A substitutional lithium impurity at the magnesium site (LiMg) in magnesium chromite [I4₁/amd] (1 of 4 replaced) was studied in TPSS (remark: doubtful), where its net spin moment of the cell equals 0.000 μB and its largest spin moment on one atom equals 2.659 μB. Within PBEsol+D3, a neutral gallium antisite on the phosphorus site (GaP) (site 3 of 4) in Al₂Ga₃InP₆ [R3] (periodic cell with 24 atoms) (remark: doubtful) is found to have a net spin moment of the cell of 0.000 μB. Within DFT (PBE), a neutral aluminum vacancy defect (VAl) (next to 4 As) in Al₄As₂PSb [P3m1] (periodic cell with 32 atoms) (remark: doubtful: the moment doesn't fit the electron count, so bands are partly filled on this k-mesh) is found to have a net spin moment of the cell of 0.787 μB and a largest spin moment on one atom of 0.186 μB. A neutral silicon vacancy defect (VSi) (site 3 of 5) in GeN₈Si₅ [Pm] (periodic cell with 28 atoms) was studied in DFT (PBE), where its net spin moment of the cell equals 4 μB and its largest spin moment on one atom equals 0.622 μB. Within DFT (PBE), a neutral indium vacancy defect (VIn) in AsGaInSb [R3m] (periodic cell with 28 atoms) is found to have a net spin moment of the cell of 0.990 μB and a largest spin moment on one atom of 0.211 μB. A neutral aluminum vacancy defect (VAl) in AlInPSb [Pmm2] (periodic cell with 32 atoms) was studied in r2SCAN meta-GGA (remark: doubtful: the moment doesn't fit the electron count, so bands are partly filled on this k-mesh), where its net spin moment of the cell equals 1.152 μB and its largest spin moment on one atom equals 0.134 μB. A substitutional fluorine impurity at the oxygen site (FO) (next to 5 La, 2 O and 1 Sc) in La₃O₆Sc [Amm2] (16.7% F-doped) was studied in TPSS, where its net spin moment of the cell equals 1 μB and its largest spin moment on one atom equals 0.099 μB. Within DFT (PBEsol), a substitutional sulfur impurity at the arsenic site (SAs) (site 5 of 6) in AlAs₃Ga₂ [Cm] (8.33% S-doped) (remark: doubtful) is found to have a net spin moment of the cell of 0.040 μB and a largest spin moment on one atom of 0.003 μB.